r2SCAN+rVV10 predicts that bis(cyclopentadienyl)ruthenium adsorbed on amorphous Al<sub>2</sub>O<sub>3</sub> with 7.2 OH/nm² (cell footprint 1.11 nm²) (remark: one patch of a glass that a learned potential made; the slab has a lower form) has a minimum Ru(molecule)–H(surface) distance of 2.82 Å and a net Bader charge of the adsorbed molecule of 0.02 e.